Simulation summary

Formula; Symmetry; Case; Method; Remark; Result
F (interstitial) at the (110) RuAl // (0001) Ti coincidence interface; -; one solute atom per 1.26 nm², matched at 10:18 surface cells, rotated by 5.3°, Ti strained by -2.2% and -4.2%; r²SCAN; "not checked against measurements; an idealized interface, with no sites tried inside the Ti; a lower, rearranged form isn't counted; it has slipped into the other material's first layer"; ΔE_seg for the preferred segregation site, vs an interstitial site in bulk RuAl (<0 = bound) -4.07 eV
alpha-quartz silica; -; N–Hf defect pair (NO–HfSi), charge +1, spin 1, about C1 symmetry, nucleus: Si with 3 O at 1.59 to 1.60 Å and 1 N at 1.81 Å, 1.81 Å from the atom with the most spin; r2SCAN on HSE06 geometries; the isotropic part lacks core polarization; "isotropic part of the ²⁹Si hyperfine tensor 32.2 MHz; ²⁹Si anisotropic hyperfine parameter b (with A∥ = a + 2b) -0.85 MHz"
gaseous SbBr; -; name: antimony monobromide; binary-encounter-Bethe (BEB) theory on G0W0 levels//ωB97X-D3(BJ); not checked against measurements; "total electron-impact ionization cross section Q_ion(10 eV) 0.452 Å²; total electron-impact ionization cross section Q_ion(12 eV) 1.33 Å²; total electron-impact ionization cross section Q_ion(15 eV) 3.25 Å²; total electron-impact ionization cross section Q_ion(20 eV) 5.71 Å²; total electron-impact ionization cross section Q_ion(30 eV) 8.38 Å²; total electron-impact ionization cross section Q_ion(50 eV) 9.67 Å²"
gas-phase protolysis of the Rh–Cp bond in Rh(CH2CHCHCH2)Cp by CH3OH, giving Rh(CH2CHCHCH2)(CH3O) + CpH; -; -; ωB97X-D3(BJ); -; "r(Rh–C) of the reacting bond in the first reactant 2.20 angstrom; Rh-C Mayer BO (reacting bond, reactant 1) 1.89; q(Rh) (Hirshfeld, reactant 1) 0.34 e; R_H–O (reacting bond in reactant 2) 0.96 angstrom; Mayer bond order in reactant 2 of the H–O bond involved in the reaction 0.98"
bare Ir(111); -; ordered monolayer of the carboxylic acid C7H5F9O2 (R-COOH → RCOO* + ½ H2, R = 1H,1H,2H,2H-perfluorohexyl); BEEF-vdW on rev-vdW-DF2 geometries; this kind of calculation missed its lab check; grafting density σ with minimum energy per molecule (σ = 2.24, 2.62 or 3.14) 3.14 molecules/nm²
amorphous In-Ga-Zn oxide (In:Ga:Zn = 1:4:1); -; O atom (bonded to 2 In, 1 Ga and 1 Zn at 2.04 to 2.33 Å), defect-free, quenched sample 7; r²SCAN; "such values missed their lab check; a learned potential made the glass"; "nuclear quadrupole coupling constant C_Q of ¹⁷O 3.19 MHz; quadrupole asymmetry parameter η 0.74"
Pca2₁ Hf0.25Zr0.75O2 with 6.25% La on cation sites, compensated by vacancies on 1.56% of O sites; -; stress-free, one quasi-random Zr23Hf7La2O63 cell, uniform polarization reversal with oxygen crossing the cation planes, through Pbcm; HSE06 on r2SCAN+rVV10 geometries; not checked against measurements; barrier height for polarization switching 157.1 meV per formula unit
Ru(0001) with a quarter monolayer of atomic oxygen adsorbed at hcp hollows in a (2×2) arrangement; -; "surface Ru atom (bonded to O and 9 Ru, and to N of the adsorbate; 1.0 Å below the adsorbate-free surface's top heavy atom; one of 2 alike) beside intact adsorbed Mo(NtBu)2(NMe2)2, coverage 0.57 per nm²"; RPBE ΔSCF on r2SCAN+rVV10 geometries; its lab check passed, but had no case like this; "Ru 3d5/2 binding energy (referenced to the Fermi level, calibrated to one measured line) 280.12 eV; Ru 3d5/2 CLS relative to the substrate component 0.12 eV"
hydroxylated α-Al2O3(1-102), with 4.1 terminal OH and 4.1 bridging OH per nm², after adsorbing 4.9 HF per nm²; -; 1.22 nm² cell; r2SCAN+rVV10; the starting surface has a lower form; "mean Bader charge before modification of surface O bonded to 1 H of the added atoms -1.60 e; post-modification mean Bader charge of surface O bound to 1 added H -1.45 e; average initial length of the O–Al back bonds left unbroken by the modification, for surface O atoms that bond to 1 added H 1.853 angstrom; ⟨d(O–Al)⟩ of the intact back bonds after modification for surface O bonded to 1 of the added H atoms 1.962 angstrom"
diamond-cubic Ge; Fd-3m; C on Ge's site next to Ga on Ge's site, in its lowest form at each charge; DD-r2SCAN; -; "ΔV_rel (q = -1, E_F = E_V) -26.7 Å3; ΔV_rel (q = -1, E_F = E_C) -34.5 Å3; change in formation energy per unit tensile biaxial strain in the (001) plane for charge state -1 with the Fermi level at the valence band maximum 160 meV/%; lowest slope of formation energy vs. tensile strain among defect orientations, uniaxial stress along [110], charge -1, Fermi level at the valence band maximum 78 meV/%; upper limit over orientations of the formation energy vs. tensile strain slope, uniaxial stress along [110], charge -1, Fermi energy at the valence band edge 80 meV/%"
Tb-doped antipolar orthorhombic Pbca HfO2 with 18.8% Tb on the cation sites and 4.69% charge-compensating O vacancies on the O sites; -; stress-free, one quasi-random Hf26Tb6O61 cell; r2SCAN+rVV10; a more distorted form of the stress-free antipolar phase is lower; "effective coordination number of Tb 6.6; average first-shell bond length of Tb 2.302 angstrom; effective coordination number of Hf 6.5; average first-shell bond length of Hf 2.125 angstrom; effective coordination number of O 3.4; average first-shell bond length of O 2.145 angstrom"
amorphous indium-zinc oxide (5:1 In:Zn); -; O atom (bonded to 2 In and 2 Zn at 1.97 to 2.18 Å), defect-free, quenched sample 5; HSE06 on r2SCAN geometries; "such values missed their lab check; a learned potential made the glass; the sign means little, as η is near 1"; nuclear quadrupole coupling constant C_Q of ¹⁷O -1.53 MHz